Relaxed structures from a DFT study of Be on Si's site at the Si core of the basal 30° Shockley partial in SiC (P63mc)

They can include metastable forms and reference structures, such as a clean host or a free molecule. Learned potentials proposed many of the starting structures, and made any amorphous part.

The defect in the perfect supercell (BeC448Si447), relaxed in r2SCAN:
896
Lattice="18.6574 -20.1532 -1.5388 18.6574 20.1532 1.5388 0 0 12.3107" pbc="T T T"
Si 17.773 -17.638 0.001
C 17.769 -15.74 0.001
Si 15.993 -15.117 0
Si 21.322 -15.117 0.001
C 15.992 -13.227 0
C 21.323 -13.227 0.001
Si 14.216 -12.597 0
Si 19.546 -12.597 0
Si 24.876 -12.596 0
C 14.215 -10.701 0
C 19.546 -10.701 0
C 24.877 -10.701 0
Si 10.661 -10.078 0
Si 15.992 -10.078 0
Si 21.323 -10.078 0
Si 26.654 -10.078 0
C 10.66 -8.189 0.001
C 15.992 -8.189 0
C 21.323 -8.189 0
C 26.654 -8.189 -0.001
Si 7.106 -7.559 0.001
Si 12.437 -7.558 0.001
Si 17.769 -7.558 0
Si 23.1 -7.558 0
Si 28.431 -7.558 -0.001
C 7.105 -5.663 0.001
C 12.437 -5.663 0.001
C 17.768 -5.663 0
C 23.1 -5.663 -0.001
C 28.431 -5.663 -0.002
Si 5.325 -5.04 0.001
Si 10.659 -5.039 0.001
Si 15.991 -5.04 0
Si 21.323 -5.04 0
Si 26.654 -5.039 -0.001
Si 31.987 -5.039 -0.003
C 5.331 -3.151 0.002
C 10.659 -3.151 0.001
C 15.991 -3.151 0
C 21.323 -3.151 0
C 26.654 -3.151 -0.001
C 31.985 -3.151 -0.002
Si 3.536 -2.506 -0.011
Si 8.882 -2.519 0.002
Si 14.214 -2.52 0.001
Si 19.546 -2.52 0
Si 24.877 -2.52 -0.001
Si 30.21 -2.52 -0.002
C 3.551 -0.622 0.002
C 8.883 -0.625 0.002
C 14.215 -0.625 0.001
C 19.546 -0.626 0
C 24.877 -0.625 -0.001
C 30.209 -0.625 -0.001
C 35.54 -0.627 -0.001
Si 0.013 -0.016 0.023
Si 5.325 0.001 0.004
Si 10.66 -0.001 0.002
Si 15.992 -0.002 0
Si 21.323 -0.002 0
Si 26.655 -0.001 -0.001
Si 31.987 -0.002 -0.001
C 18.657 -18.265 1.543
Si 20.433 -17.637 1.538
C 15.104 -15.74 1.539
C 20.435 -15.739 1.54
Si 18.658 -15.117 1.54
C 13.327 -13.227 1.539
C 18.657 -13.227 1.54
C 23.988 -13.227 1.54
Si 16.881 -12.597 1.539
Si 22.211 -12.596 1.539
C 11.549 -10.702 1.539
C 16.88 -10.701 1.539
C 22.211 -10.701 1.539
Si 13.326 -10.078 1.539
Si 18.657 -10.078 1.539
Si 23.988 -10.078 1.539
C 7.995 -8.189 1.539
C 13.326 -8.189 1.539
C 18.657 -8.189 1.539
C 23.988 -8.189 1.538
C 29.319 -8.189 1.538
Si 9.772 -7.558 1.54
Si 15.103 -7.558 1.539
Si 20.434 -7.558 1.539
Si 25.765 -7.558 1.538
C 9.77 -5.663 1.54
C 15.103 -5.663 1.539
C 20.434 -5.663 1.539
C 25.766 -5.663 1.538
C 31.097 -5.663 1.536
Si 7.992 -5.039 1.54
Si 13.325 -5.04 1.539
Si 18.657 -5.04 1.539
Si 23.988 -5.04 1.538
Si 29.32 -5.039 1.537
C 7.993 -3.15 1.541
C 13.325 -3.151 1.54
C 18.657 -3.151 1.539
C 23.989 -3.151 1.538
C 29.32 -3.151 1.537
Si 6.213 -2.516 1.541
Si 11.548 -2.52 1.54
Si 16.88 -2.52 1.539
Si 22.212 -2.52 1.538
Si 27.543 -2.52 1.537
Si 32.879 -2.519 1.534
C 0.89 -0.63 1.542
C 6.217 -0.624 1.542
C 11.549 -0.625 1.54
C 16.88 -0.626 1.539
C 22.212 -0.626 1.538
C 27.543 -0.625 1.538
C 32.875 -0.625 1.537
Si 2.636 -0.017 1.546
Si 7.994 0 1.541
Si 13.326 -0.001 1.54
Si 18.657 -0.002 1.539
Si 23.989 -0.002 1.538
Si 29.321 -0.001 1.537
Si 34.656 -0.004 1.537
C 2.668 1.885 1.542
C 7.995 1.888 1.54
C 13.326 1.887 1.539
C 18.657 1.887 1.539
C 23.988 1.887 1.538
C 29.32 1.887 1.538
C 34.651 1.887 1.538
Si 4.439 2.518 1.541
Si 9.772 2.519 1.54
Si 15.103 2.518 1.539
Si 20.434 2.518 1.539
Si 25.766 2.518 1.538
Si 31.097 2.518 1.538
C 4.443 4.414 1.54
C 9.773 4.413 1.539
C 15.103 4.412 1.539
C 20.434 4.412 1.538
C 25.765 4.413 1.538
C 31.096 4.413 1.539
Si 7.996 5.037 1.54
Si 13.326 5.037 1.539
Si 18.657 5.036 1.538
Si 23.988 5.036 1.539
Si 29.32 5.037 1.538
C 7.996 6.926 1.539
C 13.327 6.925 1.538
C 18.657 6.924 1.538
C 23.988 6.925 1.539
C 29.319 6.926 1.539
Si 11.55 7.557 1.539
Si 16.88 7.556 1.538
Si 22.211 7.555 1.538
Si 27.542 7.556 1.539
C 16.88 9.45 1.538
C 22.211 9.45 1.539
C 11.55 9.451 1.538
C 27.541 9.451 1.539
Si 13.327 10.075 1.538
Si 18.657 10.075 1.538
Si 23.987 10.073 1.539
C 13.327 11.964 1.537
C 18.656 11.96 1.538
C 23.987 11.962 1.539
Si 15.105 12.595 1.537
Si 20.431 12.595 1.538
C 15.105 14.489 1.536
C 20.431 14.485 1.537
Si 18.659 15.143 1.543
C 18.66 16.995 1.542
Si 16.91 17.629 1.54
Be 19.38 17.727 3.042
Si 17.771 -17.635 3.077
C 17.769 -15.738 3.08
Si 15.993 -15.116 3.078
Si 21.322 -15.116 3.078
C 15.992 -13.227 3.078
C 21.323 -13.227 3.079
Si 14.215 -12.596 3.078
Si 19.546 -12.596 3.078
Si 24.876 -12.596 3.078
C 14.215 -10.701 3.078
C 19.546 -10.701 3.078
C 24.877 -10.701 3.078
Si 10.661 -10.078 3.078
Si 15.992 -10.078 3.078
Si 21.323 -10.078 3.078
Si 26.654 -10.078 3.078
C 10.66 -8.189 3.078
C 15.992 -8.189 3.078
C 21.323 -8.189 3.078
C 26.654 -8.189 3.077
Si 7.106 -7.559 3.078
Si 12.437 -7.558 3.078
Si 17.769 -7.558 3.078
Si 23.1 -7.558 3.077
Si 28.431 -7.558 3.076
C 7.105 -5.663 3.079
C 12.437 -5.663 3.078
C 17.768 -5.663 3.078
C 23.1 -5.663 3.077
C 28.431 -5.663 3.076
Si 5.326 -5.039 3.079
Si 10.659 -5.039 3.078
Si 15.991 -5.04 3.078
Si 21.323 -5.04 3.077
Si 26.654 -5.039 3.076
Si 31.987 -5.039 3.075
C 5.334 -3.151 3.083
C 10.66 -3.151 3.079
C 15.991 -3.151 3.078
C 21.323 -3.151 3.077
C 26.654 -3.151 3.076
C 31.986 -3.151 3.074
Si 3.542 -2.505 3.094
Si 8.882 -2.519 3.079
Si 14.214 -2.52 3.078
Si 19.546 -2.52 3.077
Si 24.877 -2.52 3.077
Si 30.21 -2.519 3.075
C 3.554 -0.621 3.084
C 8.883 -0.625 3.079
C 14.214 -0.625 3.078
C 19.546 -0.626 3.078
C 24.877 -0.625 3.077
C 30.209 -0.625 3.076
C 35.541 -0.625 3.075
Si 0.017 -0.013 3.06
Si 5.327 0.001 3.081
Si 10.66 -0.001 3.079
Si 15.992 -0.002 3.078
Si 21.323 -0.002 3.077
Si 26.655 -0.001 3.077
Si 31.988 -0.001 3.075
C 5.331 1.889 3.08
C 10.661 1.887 3.079
C 15.992 1.887 3.078
C 21.323 1.887 3.077
C 26.654 1.887 3.077
C 31.985 1.888 3.077
Si 7.106 2.519 3.079
Si 12.438 2.518 3.078
Si 17.769 2.518 3.078
Si 23.1 2.518 3.077
Si 28.431 2.518 3.077
Si 33.764 2.518 3.077
C 7.108 4.414 3.079
C 12.438 4.413 3.078
C 17.769 4.412 3.077
C 23.1 4.412 3.077
C 28.431 4.413 3.077
Si 5.33 5.037 3.078
Si 10.661 5.037 3.078
Si 15.992 5.036 3.077
Si 21.323 5.036 3.077
Si 26.654 5.036 3.077
Si 31.985 5.037 3.077
C 10.661 6.926 3.078
C 15.992 6.924 3.077
C 21.323 6.924 3.078
C 26.653 6.925 3.078
Si 8.884 7.557 3.078
Si 14.215 7.556 3.077
Si 19.546 7.555 3.077
Si 24.876 7.556 3.078
Si 30.207 7.557 3.078
C 19.545 9.449 3.077
C 8.885 9.452 3.078
C 14.215 9.451 3.077
C 24.876 9.45 3.078
Si 10.662 10.075 3.077
Si 15.992 10.075 3.076
Si 21.321 10.073 3.078
Si 26.653 10.075 3.078
C 15.993 11.963 3.076
C 21.321 11.961 3.078
Si 12.439 12.595 3.076
Si 17.77 12.598 3.076
Si 23.097 12.589 3.079
C 17.769 14.487 3.076
C 23.102 14.483 3.079
Si 15.998 15.116 3.074
Si 21.305 15.103 3.077
C 15.994 17.001 3.074
C 21.441 16.956 3.086
C 18.658 -18.265 4.618
Si 20.434 -17.634 4.618
C 15.104 -15.74 4.617
C 20.434 -15.738 4.618
Si 18.657 -15.116 4.617
C 13.327 -13.227 4.617
C 18.657 -13.226 4.617
C 23.988 -13.227 4.617
Si 16.881 -12.596 4.617
Si 22.211 -12.596 4.617
C 11.549 -10.702 4.617
C 16.88 -10.701 4.617
C 22.211 -10.701 4.617
Si 13.326 -10.078 4.617
Si 18.657 -10.078 4.617
Si 23.988 -10.078 4.617
C 7.995 -8.189 4.617
C 13.326 -8.189 4.617
C 18.657 -8.189 4.617
C 23.988 -8.189 4.616
C 29.319 -8.189 4.615
Si 9.772 -7.558 4.617
Si 15.103 -7.558 4.617
Si 20.434 -7.558 4.616
Si 25.765 -7.558 4.616
C 9.771 -5.663 4.617
C 15.103 -5.663 4.617
C 20.434 -5.663 4.616
C 25.765 -5.663 4.615
C 31.097 -5.663 4.614
Si 7.994 -5.039 4.618
Si 13.325 -5.04 4.617
Si 18.657 -5.04 4.616
Si 23.988 -5.04 4.616
Si 29.32 -5.039 4.614
C 7.996 -3.151 4.618
C 13.325 -3.151 4.617
C 18.657 -3.151 4.617
C 23.988 -3.151 4.616
C 29.32 -3.151 4.614
Si 6.218 -2.516 4.624
Si 11.549 -2.52 4.617
Si 16.88 -2.52 4.617
Si 22.212 -2.52 4.616
Si 27.543 -2.52 4.615
Si 32.876 -2.517 4.609
C 0.891 -0.623 4.619
C 6.219 -0.623 4.62
C 11.549 -0.625 4.618
C 16.88 -0.626 4.617
C 22.212 -0.626 4.616
C 27.543 -0.625 4.615
C 32.875 -0.624 4.614
Si 2.663 0.001 4.62
Si 7.995 0 4.619
Si 13.326 -0.001 4.617
Si 18.657 -0.002 4.617
Si 23.989 -0.002 4.616
Si 29.321 -0.001 4.615
Si 34.656 -0.001 4.612
C 2.666 1.89 4.619
C 7.996 1.888 4.618
C 13.326 1.887 4.617
C 18.657 1.887 4.616
C 23.988 1.887 4.616
C 29.32 1.887 4.616
C 34.651 1.888 4.616
Si 4.441 2.52 4.618
Si 9.772 2.519 4.617
Si 15.103 2.518 4.617
Si 20.434 2.518 4.616
Si 25.766 2.518 4.616
Si 31.097 2.518 4.616
C 4.442 4.415 4.618
C 9.773 4.413 4.617
C 15.103 4.412 4.616
C 20.434 4.412 4.616
C 25.765 4.413 4.616
C 31.096 4.413 4.616
Si 7.996 5.038 4.617
Si 13.326 5.037 4.617
Si 18.657 5.036 4.616
Si 23.988 5.036 4.616
Si 29.319 5.037 4.616
C 7.996 6.926 4.617
C 13.327 6.925 4.616
C 18.657 6.924 4.616
C 23.988 6.925 4.617
C 29.319 6.926 4.617
Si 11.55 7.557 4.616
Si 16.88 7.556 4.616
Si 22.211 7.555 4.616
Si 27.542 7.556 4.617
C 16.88 9.45 4.615
C 22.211 9.45 4.616
C 11.55 9.451 4.616
C 27.541 9.451 4.617
Si 13.327 10.075 4.615
Si 18.657 10.074 4.615
Si 23.987 10.073 4.617
C 13.327 11.964 4.615
C 18.657 11.96 4.615
C 23.987 11.962 4.618
Si 15.105 12.595 4.614
Si 20.432 12.593 4.618
C 15.105 14.489 4.614
C 20.433 14.483 4.62
Si 18.662 15.135 4.603
C 18.654 16.989 4.641
Si 16.906 17.637 4.597
Si 15.998 15.115 6.149
Si 19.547 17.639 6.13
Si 17.77 -17.635 6.157
C 17.769 -15.739 6.156
Si 15.993 -15.116 6.156
Si 21.322 -15.116 6.157
C 15.992 -13.227 6.156
C 21.323 -13.226 6.156
Si 14.215 -12.597 6.155
Si 19.546 -12.596 6.156
Si 24.876 -12.596 6.156
C 14.215 -10.701 6.156
C 19.546 -10.701 6.156
C 24.877 -10.701 6.155
Si 10.661 -10.078 6.156
Si 15.992 -10.078 6.156
Si 21.323 -10.078 6.156
Si 26.654 -10.078 6.155
C 10.661 -8.189 6.156
C 15.992 -8.189 6.156
C 21.323 -8.189 6.155
C 26.654 -8.189 6.155
Si 7.107 -7.558 6.156
Si 12.438 -7.558 6.156
Si 17.769 -7.558 6.156
Si 23.1 -7.558 6.155
Si 28.431 -7.558 6.154
C 7.107 -5.664 6.157
C 12.437 -5.663 6.156
C 17.768 -5.663 6.155
C 23.1 -5.663 6.155
C 28.431 -5.663 6.153
Si 5.329 -5.039 6.157
Si 10.66 -5.04 6.156
Si 15.991 -5.04 6.155
Si 21.323 -5.04 6.155
Si 26.654 -5.039 6.154
Si 31.987 -5.039 6.151
C 5.331 -3.15 6.159
C 10.66 -3.151 6.157
C 15.991 -3.151 6.156
C 21.323 -3.151 6.155
C 26.654 -3.151 6.154
C 31.987 -3.151 6.152
Si 3.552 -2.518 6.16
Si 8.884 -2.519 6.158
Si 14.214 -2.52 6.156
Si 19.546 -2.52 6.155
Si 24.877 -2.52 6.154
Si 30.209 -2.519 6.152
C 3.554 -0.624 6.159
C 8.884 -0.625 6.157
C 14.214 -0.625 6.156
C 19.546 -0.626 6.155
C 24.877 -0.625 6.155
C 30.209 -0.625 6.154
C 35.54 -0.624 6.154
Si 0.002 -0.001 6.154
Si 5.329 0.001 6.159
Si 10.661 -0.001 6.157
Si 15.992 -0.002 6.156
Si 21.323 -0.002 6.155
Si 26.655 -0.001 6.154
Si 31.987 -0.001 6.154
C 5.331 1.889 6.158
C 10.661 1.887 6.156
C 15.992 1.887 6.155
C 21.323 1.887 6.155
C 26.654 1.887 6.155
C 31.985 1.887 6.154
Si 7.107 2.52 6.157
Si 12.438 2.519 6.156
Si 17.769 2.518 6.155
Si 23.1 2.518 6.155
Si 28.431 2.518 6.155
Si 33.763 2.518 6.155
C 7.108 4.414 6.156
C 12.438 4.413 6.155
C 17.769 4.412 6.155
C 23.1 4.412 6.155
C 28.431 4.413 6.155
Si 5.33 5.038 6.156
Si 10.661 5.037 6.156
Si 15.992 5.036 6.155
Si 21.323 5.036 6.155
Si 26.654 5.036 6.155
Si 31.985 5.037 6.155
C 10.661 6.926 6.155
C 15.992 6.925 6.155
C 21.323 6.924 6.155
C 26.654 6.925 6.155
Si 8.884 7.557 6.155
Si 14.215 7.556 6.155
Si 19.546 7.555 6.155
Si 24.877 7.556 6.155
Si 30.207 7.557 6.155
C 19.546 9.449 6.155
C 8.885 9.452 6.155
C 14.215 9.451 6.154
C 24.876 9.45 6.156
Si 10.662 10.075 6.155
Si 15.993 10.074 6.154
Si 21.322 10.074 6.156
Si 26.653 10.075 6.156
C 15.992 11.962 6.154
C 21.323 11.961 6.156
Si 12.44 12.595 6.154
Si 17.77 12.595 6.154
Si 23.098 12.594 6.157
C 17.77 14.485 6.155
C 23.099 14.489 6.157
Si 21.321 15.115 6.154
C 15.996 17.002 6.153
C 21.324 17.002 6.165
C 18.658 -18.266 7.695
Si 20.433 -17.634 7.697
C 15.104 -15.74 7.694
C 20.434 -15.739 7.695
Si 18.657 -15.116 7.695
C 13.327 -13.227 7.694
C 18.657 -13.227 7.695
C 23.988 -13.227 7.695
Si 16.881 -12.596 7.695
Si 22.211 -12.596 7.695
C 11.549 -10.702 7.694
C 16.88 -10.701 7.694
C 22.211 -10.701 7.695
Si 13.326 -10.078 7.695
Si 18.657 -10.078 7.695
Si 23.988 -10.078 7.694
C 7.995 -8.189 7.695
C 13.326 -8.189 7.695
C 18.657 -8.189 7.694
C 23.988 -8.189 7.694
C 29.32 -8.189 7.693
Si 9.772 -7.558 7.695
Si 15.103 -7.558 7.695
Si 20.434 -7.558 7.694
Si 25.765 -7.558 7.694
C 9.772 -5.663 7.695
C 15.103 -5.663 7.694
C 20.434 -5.663 7.694
C 25.765 -5.663 7.693
C 31.097 -5.663 7.691
Si 7.995 -5.04 7.695
Si 13.326 -5.04 7.695
Si 18.657 -5.04 7.694
Si 23.988 -5.04 7.693
Si 29.32 -5.039 7.692
C 7.995 -3.151 7.696
C 13.326 -3.151 7.695
C 18.657 -3.151 7.694
C 23.989 -3.151 7.693
C 29.32 -3.151 7.692
Si 6.218 -2.519 7.697
Si 11.549 -2.519 7.695
Si 16.88 -2.52 7.694
Si 22.212 -2.52 7.694
Si 27.543 -2.52 7.692
Si 32.876 -2.519 7.691
C 0.889 -0.624 7.696
C 6.219 -0.624 7.697
C 11.549 -0.625 7.696
C 16.88 -0.626 7.694
C 22.212 -0.626 7.694
C 27.543 -0.625 7.693
C 32.874 -0.625 7.693
Si 2.664 0.001 7.698
Si 7.995 0 7.697
Si 13.326 -0.001 7.695
Si 18.657 -0.002 7.694
Si 23.989 -0.002 7.694
Si 29.321 -0.001 7.693
Si 34.652 -0.001 7.694
C 2.666 1.889 7.696
C 7.996 1.888 7.696
C 13.326 1.887 7.695
C 18.657 1.887 7.694
C 23.988 1.887 7.694
C 29.32 1.887 7.693
C 34.65 1.888 7.694
Si 4.441 2.52 7.696
Si 9.772 2.519 7.695
Si 15.103 2.518 7.694
Si 20.434 2.518 7.694
Si 25.766 2.518 7.694
Si 31.097 2.518 7.694
C 4.442 4.415 7.695
C 9.773 4.413 7.695
C 15.103 4.412 7.694
C 20.434 4.412 7.694
C 25.765 4.413 7.694
C 31.096 4.413 7.694
Si 7.996 5.037 7.695
Si 13.326 5.037 7.694
Si 18.657 5.036 7.694
Si 23.988 5.036 7.694
Si 29.319 5.037 7.694
C 7.996 6.926 7.695
C 13.327 6.925 7.694
C 18.657 6.924 7.694
C 23.988 6.925 7.694
C 29.319 6.926 7.694
Si 11.55 7.557 7.694
Si 16.881 7.556 7.694
Si 22.211 7.556 7.694
Si 27.542 7.556 7.694
C 22.211 9.45 7.694
C 11.55 9.451 7.694
C 16.881 9.45 7.693
C 27.541 9.451 7.695
Si 13.328 10.075 7.693
Si 18.658 10.074 7.694
Si 23.988 10.074 7.695
C 13.328 11.964 7.692
C 18.658 11.962 7.694
C 23.988 11.963 7.695
Si 15.105 12.595 7.692
Si 20.434 12.595 7.695
C 15.106 14.49 7.691
C 20.435 14.489 7.695
Si 18.66 15.117 7.689
C 18.661 17.003 7.697
Si 16.887 17.635 7.688
Si 17.771 -17.637 9.237
C 17.769 -15.739 9.233
Si 15.993 -15.117 9.233
Si 21.322 -15.117 9.235
C 15.992 -13.227 9.233
C 21.323 -13.227 9.234
Si 14.215 -12.597 9.233
Si 19.546 -12.597 9.234
Si 24.876 -12.596 9.233
C 14.215 -10.701 9.233
C 19.546 -10.701 9.233
C 24.877 -10.701 9.233
Si 10.661 -10.078 9.233
Si 15.992 -10.078 9.233
Si 21.323 -10.078 9.233
Si 26.654 -10.078 9.233
C 10.66 -8.189 9.234
C 15.992 -8.189 9.233
C 21.323 -8.189 9.233
C 26.654 -8.189 9.232
Si 7.106 -7.558 9.234
Si 12.438 -7.558 9.234
Si 17.769 -7.558 9.233
Si 23.1 -7.558 9.233
Si 28.431 -7.558 9.232
C 7.106 -5.663 9.234
C 12.437 -5.663 9.234
C 17.768 -5.663 9.233
C 23.1 -5.663 9.232
C 28.431 -5.663 9.231
Si 5.329 -5.039 9.235
Si 10.66 -5.04 9.234
Si 15.991 -5.04 9.233
Si 21.323 -5.04 9.233
Si 26.654 -5.039 9.231
Si 31.987 -5.038 9.23
C 5.329 -3.15 9.235
C 10.66 -3.151 9.235
C 15.991 -3.151 9.233
C 21.323 -3.151 9.233
C 26.655 -3.151 9.232
C 31.985 -3.15 9.23
Si 3.55 -2.519 9.235
Si 8.883 -2.519 9.234
Si 14.214 -2.52 9.234
Si 19.546 -2.52 9.233
Si 24.877 -2.52 9.232
Si 30.209 -2.519 9.231
C 3.553 -0.624 9.236
C 8.883 -0.625 9.235
C 14.215 -0.625 9.234
C 19.546 -0.626 9.233
C 24.877 -0.625 9.232
C 30.209 -0.625 9.232
C 35.539 -0.625 9.232
Si 0.001 -0.002 9.239
Si 5.328 0.001 9.236
Si 10.661 -0.001 9.235
Si 15.992 -0.002 9.233
Si 21.323 -0.002 9.233
Si 26.655 -0.001 9.232
Si 31.987 -0.001 9.233
C 5.33 1.889 9.235
C 10.661 1.887 9.234
C 15.992 1.887 9.233
C 21.323 1.887 9.233
C 26.654 1.887 9.232
C 31.985 1.887 9.232
Si 7.106 2.519 9.235
Si 12.438 2.519 9.234
Si 17.769 2.518 9.233
Si 23.1 2.518 9.233
Si 28.431 2.518 9.232
Si 33.763 2.518 9.234
C 7.107 4.414 9.234
C 12.438 4.413 9.233
C 17.769 4.412 9.233
C 23.1 4.412 9.233
C 28.431 4.413 9.233
Si 5.33 5.037 9.234
Si 10.661 5.037 9.233
Si 15.992 5.036 9.233
Si 21.323 5.036 9.233
Si 26.654 5.037 9.233
Si 31.985 5.037 9.233
C 10.661 6.926 9.233
C 15.992 6.925 9.233
C 21.323 6.924 9.233
C 26.654 6.925 9.233
Si 8.884 7.557 9.233
Si 14.215 7.556 9.233
Si 19.546 7.556 9.232
Si 24.877 7.556 9.233
Si 30.207 7.557 9.233
C 19.546 9.45 9.232
C 8.885 9.452 9.233
C 14.216 9.451 9.232
C 24.876 9.451 9.233
Si 10.662 10.075 9.232
Si 15.993 10.075 9.232
Si 21.323 10.075 9.233
Si 26.653 10.075 9.233
C 15.993 11.963 9.231
C 21.323 11.963 9.233
Si 12.44 12.595 9.232
Si 17.77 12.595 9.232
Si 23.099 12.595 9.234
C 17.771 14.489 9.232
C 23.099 14.489 9.234
Si 15.996 15.115 9.23
Si 21.322 15.114 9.235
C 15.994 17.003 9.23
C 21.324 17.002 9.236
Si 19.549 17.636 9.236
C 18.657 -18.266 10.771
Si 20.433 -17.638 10.777
C 15.104 -15.74 10.772
C 20.435 -15.74 10.773
Si 18.658 -15.118 10.773
C 13.327 -13.227 10.772
C 18.657 -13.227 10.773
C 23.988 -13.227 10.772
Si 16.881 -12.597 10.772
Si 22.211 -12.596 10.772
C 11.549 -10.702 10.772
C 16.88 -10.701 10.772
C 22.211 -10.701 10.772
Si 13.326 -10.078 10.772
Si 18.657 -10.078 10.772
Si 23.988 -10.078 10.772
C 7.995 -8.189 10.773
C 13.326 -8.189 10.772
C 18.657 -8.189 10.772
C 23.988 -8.189 10.771
C 29.319 -8.189 10.771
Si 9.772 -7.558 10.773
Si 15.103 -7.558 10.772
Si 20.434 -7.558 10.772
Si 25.765 -7.558 10.771
C 9.771 -5.663 10.773
C 15.103 -5.663 10.772
C 20.434 -5.663 10.772
C 25.766 -5.663 10.771
C 31.097 -5.663 10.769
Si 7.993 -5.04 10.773
Si 13.325 -5.04 10.772
Si 18.657 -5.04 10.772
Si 23.989 -5.04 10.771
Si 29.321 -5.039 10.77
C 7.994 -3.151 10.774
C 13.325 -3.151 10.773
C 18.657 -3.151 10.772
C 23.989 -3.151 10.771
C 29.32 -3.151 10.77
Si 6.216 -2.516 10.77
Si 11.549 -2.519 10.773
Si 16.88 -2.52 10.772
Si 22.212 -2.52 10.771
Si 27.543 -2.52 10.77
Si 32.877 -2.519 10.77
C 0.889 -0.626 10.774
C 6.218 -0.624 10.775
C 11.549 -0.625 10.773
C 16.88 -0.626 10.772
C 22.212 -0.626 10.771
C 27.543 -0.625 10.771
C 32.874 -0.625 10.77
Si 2.66 0 10.776
Si 7.994 0 10.774
Si 13.326 -0.001 10.773
Si 18.657 -0.002 10.772
Si 23.989 -0.002 10.771
Si 29.321 -0.001 10.771
Si 34.655 -0.003 10.775
C 2.665 1.889 10.774
C 7.995 1.888 10.773
C 13.326 1.887 10.772
C 18.657 1.887 10.772
C 23.988 1.887 10.771
C 29.32 1.887 10.771
C 34.65 1.887 10.772
Si 4.44 2.519 10.774
Si 9.772 2.519 10.773
Si 15.103 2.518 10.772
Si 20.434 2.518 10.772
Si 25.766 2.518 10.771
Si 31.097 2.518 10.771
C 4.442 4.414 10.773
C 9.773 4.413 10.772
C 15.103 4.412 10.772
C 20.434 4.412 10.771
C 25.765 4.413 10.771
C 31.096 4.413 10.772
Si 7.995 5.037 10.773
Si 13.326 5.037 10.772
Si 18.657 5.036 10.771
Si 23.988 5.036 10.771
Si 29.32 5.037 10.771
C 7.996 6.926 10.772
C 13.327 6.925 10.771
C 18.657 6.924 10.771
C 23.988 6.925 10.772
C 29.319 6.926 10.772
Si 11.55 7.557 10.772
Si 16.88 7.556 10.771
Si 22.211 7.556 10.772
Si 27.542 7.556 10.772
C 22.211 9.45 10.772
C 11.55 9.451 10.771
C 16.881 9.45 10.771
C 27.541 9.451 10.772
Si 13.327 10.075 10.771
Si 18.658 10.075 10.771
Si 23.987 10.075 10.772
C 13.327 11.964 10.77
C 18.658 11.962 10.771
C 23.987 11.963 10.773
Si 15.105 12.595 10.771
Si 20.433 12.595 10.772
C 15.105 14.489 10.769
C 20.435 14.489 10.773
Si 18.658 15.117 10.775
C 18.66 17.003 10.773
Si 16.885 17.633 10.773
C 5.33 1.889 12.313
C 10.661 1.887 12.312
C 15.992 1.887 12.311
C 21.323 1.887 12.31
C 26.654 1.887 12.31
C 31.985 1.888 12.31
Si 7.106 2.519 12.312
Si 12.438 2.518 12.311
Si 17.769 2.518 12.311
Si 23.1 2.518 12.31
Si 28.431 2.518 12.31
Si 33.763 2.517 12.311
C 7.108 4.414 12.312
C 12.438 4.413 12.311
C 17.769 4.412 12.31
C 23.1 4.412 12.31
C 28.431 4.413 12.31
Si 5.33 5.037 12.312
Si 10.661 5.037 12.311
Si 15.992 5.036 12.31
Si 21.323 5.036 12.31
Si 26.654 5.036 12.31
Si 31.985 5.037 12.311
C 10.661 6.926 12.311
C 15.992 6.925 12.31
C 21.323 6.924 12.31
C 26.654 6.925 12.311
Si 8.884 7.557 12.311
Si 14.215 7.556 12.31
Si 19.546 7.556 12.31
Si 24.876 7.556 12.31
Si 30.207 7.557 12.311
C 19.546 9.45 12.31
C 8.885 9.452 12.31
C 14.215 9.45 12.31
C 24.876 9.45 12.311
Si 10.662 10.075 12.31
Si 15.992 10.075 12.31
Si 21.322 10.074 12.31
Si 26.653 10.075 12.311
C 15.992 11.962 12.309
C 21.322 11.962 12.311
Si 12.44 12.595 12.309
Si 17.769 12.597 12.31
Si 23.098 12.594 12.311
C 17.77 14.484 12.31
C 23.098 14.489 12.311
Si 15.998 15.116 12.309
Si 21.32 15.114 12.314
C 15.991 17.003 12.308
C 21.319 17.001 12.309
Si 19.537 17.632 12.341
